Calculated properties

| compound | symmetry | method | remark | formation energy [eV/atom] |
|---|---|---|---|---|
| HfTaPdSb₃ | I2₁2₁2₁ | DFT (PBEsol) | - | -0.3 |
| BaIrNiCu | R3m | r2SCAN meta-GGA | - | -0.1 |
| ordered Zr₀.₅Ti₀.₅Fe₂ | F4̄3m | SevenNet-0 (machine-learned potential) | - | -0.4 |
| AuSbO₂ | P2₁/m | DFT (PBEsol) | - | -0.8 |
| Be4Te3Se | Amm2 | BEEF-vdW | - | -0.4 |
| Sc₂ZnGeO₆ | R3 | HSE06 hybrid DFT | - | -2.7 |
| CaGa₂SiP₃N | Cm | DFT (PBEsol) | - | -0.5 |
| HgZn3STe3 | Amm2 | HSE06 hybrid DFT | - | -0.6 |
| Ga4CN2O | I-42m | r2SCAN meta-GGA | - | -0.7 |
| Cs2KAc3Te6 | C2/m | DFT (PBEsol) | - | -1.5 |
| CaMgZn₂Ga | I4̄m2 | rVV10 | - | -0.3 |
| SrAu₂In₅ | C2/m | MACE-MPA-0 (machine-learned potential) | - | -0.3 |
| BiAsTe₃ | Cm | r2SCAN+rVV10 | doubtful: it includes the strain energy of another functional's geometry | -0.1 |
| ordered Mg₀.₂Hg₀.₂Zn₀.₆Se | R3m | r2SCAN meta-GGA | - | -0.8 |
| Ag₃Al | R3̄m | MACE-MPA-0 (machine-learned potential) | - | 0.0 |
| Nb6As5P | P-62m | SCAN | - | -0.8 |
| ordered Mg₀.₅Cd₀.₅GeBi₂ | I4̄ | TM | doubtful: it includes the strain energy of another functional's geometry | 0.2 |
| MgHfAg₄ | Cmmm | HSE06 hybrid DFT | - | -0.1 |
| Mg2Pd3Sn2 | R3m | HSE06 hybrid DFT | - | -0.8 |
| Hf2InGa | P4/mmm | r2SCAN-L | - | -0.3 |
| SnHfO₄ | Pmmm | WC | doubtful: it includes the strain energy of another functional's geometry | -2.6 |
| Rh3In | I4/mmm | HSE06 hybrid DFT | doubtful: it includes the strain energy of another functional's geometry | -0.3 |
| Ca₃In₂O₆ | I4/mmm | DFT (PBEsol) | - | -2.2 |
| SrReF6 | R-3 | HSE06 hybrid DFT | - | -3.0 |